At the HSE06 hybrid DFT level, BeCdSn2P4 (I-4) shows a calculated lowest direct bandgap of 1.62 eV.
At the r2SCAN+rVV10 level, Hg3CdS4 (P-43m, cubic) shows a net magnetic moment μ of 0.00 μ_B/atom.
According to r2SCAN meta-GGA, Mg2Rh5GeB2 (P4/mbm, tetragonal) has a reaction energy for release of solid Mg of 1.76 eV per Mg atom and a weight loss as magnesium in the first decomposition step of 7.4 %.
At the HSE06 hybrid DFT level, MgBeTe2 (I-42d, tetragonal) shows a calculated lowest direct bandgap of 2.86 eV and a calculated Eg (with SOC) of 2.57 eV.
At the r2SCAN meta-GGA level, Hf3V2Ga6 (Pmmn, orthorhombic) shows a calculated density of 9.54 g/cm3, an E_hull (compound itself excluded from the hull) of 6 meV atom⁻¹, a cohesive energy per atom of 4.63 eV/atom and a DOS(EF) of 0.41 per eV per atom.
At the r2SCAN+rVV10 level, the (1-10) surface of CNS2F5 (P-1) shows a γ_surf of 0.10 J m-2.
According to r2SCAN meta-GGA, the NaInSe2(10-14) surface (R-3m, rhombohedral) has a γ_surf of 0.27 J m-2.
At the r2SCAN+rVV10 level, ammonia (NH3) (P2_13, cubic) shows a K0 of 10 GPa. Experiment gives it a bulk modulus of 7.56 GPa (ice).
According to r2SCAN meta-GGA, the Zr3Tc2Zn(10-10) surface (P-3m1, trigonal) has a WF of 3.57 eV.
At the r2SCAN meta-GGA level, Y3Ni4As4 (Immm, orthorhombic) shows a volume of 17.1 Å^3/atom.
At the AFQMC on cohesion (against r2SCAN) level, wurtzite magnesium telluride shows a change in cohesive energy on going from DFT to auxiliary-field QMC of 0.00 eV/atom.
According to r2SCAN meta-GGA, Sc2WO6 (P4_2/mnm, tetragonal) has a volume of 11.7 Å^3/atom.